triclinic Si6C4SnGe [P1] (-0.5% biaxial strain in the (001) plane) was studied in PET-OMat-S (machine-learned potential), where its strain energy equals 0.623 meV atom⁻¹ and its average of the two in-plane principal stresses (tension taken as positive) equals -1.391 GPa.

Within PBEsol, rhombohedral Zn5S2Se2Te [R3m] (+1.6% biaxial strain in the (0001) plane) is found to have a strain energy of 4.098 meV atom⁻¹ and an average of the two in-plane principal stresses (tension taken as positive) of 1.986 GPa.

Within PET-OMat-S (machine-learned potential), trigonal HfMoN2 [P-3m1] (-0.8% biaxial strain in the (10-10) plane) is found to have a strain energy of 2.462 meV atom⁻¹ and an average of the two in-plane principal stresses (tension taken as positive) of -4.596 GPa.

trigonal MgZnO2 [P3m1] (+3.6% biaxial strain in the (0001) plane) was studied in PBE, where its strain energy equals 17.25 meV atom⁻¹ and its average of the two in-plane principal stresses (tension taken as positive) equals 5.712 GPa.

Sn2HfGeN4 [Cm] (+1.5% uniaxial strain along [100]) was studied in PET-OMat-S (machine-learned potential), where its strain energy equals 1.500 meV atom⁻¹ and its uniaxial stress (+ tensile, − compressive) equals 2.007 GPa.

Within PET-OMAD-S (machine-learned potential), orthorhombic PtCu3Al8 [C222] (-3% biaxial strain in the (100) plane) is found to have a strain energy of 14.56 meV atom⁻¹ and an average of the two in-plane principal stresses (tension taken as positive) of -5.085 GPa.

trigonal HfSSe [P3m1] (+1% biaxial strain in the (0001) plane, other dimensions held) was studied in PBE+D3(BJ), where its strain energy equals 2.080 meV atom⁻¹ and its average of the two in-plane principal stresses (tension taken as positive) equals 1.523 GPa.

Within PBE, CsGaS2-mC16 [C2/c] (+1% uniaxial strain along [010], other dimensions held) is found to have a strain energy of 0.013 meV atom⁻¹ and a uniaxial stress (+ tensile, − compressive) of 0.185 GPa.

rhombohedral Sc3Al2N5 [R-3m] (+4.5% shear strain between [1-100] and [0001]) was studied in PET-OMat-S (machine-learned potential), where its strain energy equals 8.275 meV atom⁻¹ and its shear stress τ equals 5.807 GPa.

Within PBEsol, tetragonal Ba2HfTe4 [I4/mmm] (+0.8% biaxial strain in the (001) plane) is found to have a strain energy of 1.202 meV atom⁻¹ and an average of the two in-plane principal stresses (tension taken as positive) of 0.690 GPa.

Fe2PtPdNi8 [P2/m] (+1% biaxial strain in the (001) plane) was studied in PET-OMat-S (machine-learned potential), where its strain energy equals 2.351 meV atom⁻¹ and its average of the two in-plane principal stresses (tension taken as positive) equals 3.186 GPa.

Within MACE-MPA-0 (machine-learned potential), monoclinic HfZrTi2O8 [Pm] (+4.5% shear strain between [001] and [010]) is found to have a strain energy of 5.129 meV atom⁻¹ and a shear stress τ of 1.891 GPa.

orthorhombic TiMoSi2 [Pmm2] (-1.5% biaxial strain in the (001) plane) was studied in MACE-MPA-0 (machine-learned potential) (remark: doubtful: it relaxed to a cell whose proportions differ from the given one's by over 8%), where its strain energy equals 6.255 meV atom⁻¹ and its average of the two in-plane principal stresses (tension taken as positive) equals -4.380 GPa.

Fe2Co3Ni [P3m1] (+1.5% biaxial strain in the (11-20) plane) was studied in MACE-MPA-0 (machine-learned potential), where its strain energy equals 4.958 meV atom⁻¹ and its average of the two in-plane principal stresses (tension taken as positive) equals 4.606 GPa.

A sheet of C (+1% uniaxial strain in its plane, at right angles to a shortest lattice vector) was studied in AIREBO (force field), where its strain energy equals 2.376 meV atom⁻¹ and its uniaxial stress as force per unit width (positive for tension) equals 3.093 N/m.

Within PET-MAD-S 1.6 (machine-learned potential), clinopyroxene-type lithium metavanadate (+3% uniaxial strain along [001], other dimensions held) is found to have a strain energy of 3.398 meV atom⁻¹ and a uniaxial stress (+ tensile, − compressive) of 3.129 GPa.